First-principles data

* gas-phase reaction Al(N(CH3)2)2Br → Al(N(CH3)2)2 + Br: a collision-limit estimate on ωB97M(2)//PBE0-D3(BJ) with Lindemann falloff (remark: not checked against measurements) log10 of an upper bound on the rate constant in s⁻¹ (300 °C, in 100 Pa of N2) -23.3
* gas-phase reaction Pt(acac)2 → Pt(CH3C(O)CHCO)(acac) + CH3, acac: acetylacetonate: a collision-limit estimate on ωB97M(2)//PBE0-D3(BJ) with Lindemann falloff (remark: not checked against measurements) log10 of an upper bound on the rate constant in s⁻¹ (300 °C, in 100 Pa of N2) -10.9
* gas-phase reaction cyclo[CH(CH2CH3)CH2CH2CH2CH2CH2] → cyclo[CH2CH2CH2CH2CH2CH] + C2H5: a collision-limit estimate on ωB97M-V//PBE0-D3(BJ) with Lindemann falloff (remark: not checked against measurements) log10 of an upper bound on the rate constant in s⁻¹ (300 °C, in 100 Pa of N2) -12.5
* gas-phase reaction Al(C2H5)2(acac) → Al(C2H5)(acac) + C2H5, acac: acetylacetonate: a collision-limit estimate on ωB97M(2)//PBE0-D3(BJ) with Lindemann falloff (remark: not checked against measurements) log10 of an upper bound on the rate constant in s⁻¹ (300 °C, in 100 Pa of N2) -8.5
* gas-phase reaction Rh(C2H4)2(acac) → Rh(C2H4)2 + acac, acac: acetylacetonate: a collision-limit estimate on ωB97M(2)//PBE0-D3(BJ) with Lindemann falloff (remark: not checked against measurements) log10 of an upper bound on the rate constant in s⁻¹ (300 °C, in 100 Pa of N2) -14.1
* gas-phase reaction AlH2F → AlH2 + F: a collision-limit estimate on CCSD(T)//PBE0-D3(BJ) with Lindemann falloff (remark: not checked against measurements) log10 of an upper bound on the rate constant in s⁻¹ (300 °C, in 100 Pa of N2) -46.9
* gas-phase reaction Ru(dmbd)(CO)3 → Ru(CO)3 + dmbd, dmbd: 2,3-dimethylbutadiene: a collision-limit estimate on ωB97M(2)//PBE0-D3(BJ) with Lindemann falloff (remark: not checked against measurements) log10 of an upper bound on the rate constant in s⁻¹ (300 °C, in 100 Pa of N2) -7.9
* the gas-phase reaction WOCl2 → WCl2 + O: a collision-limit estimate on PBE0-D3(BJ) with Lindemann falloff (remark: not checked against measurements; a ground state's spin is unsure) log10 of an upper bound on the rate constant in s⁻¹ (300 °C, in 100 Pa of N2) -50.3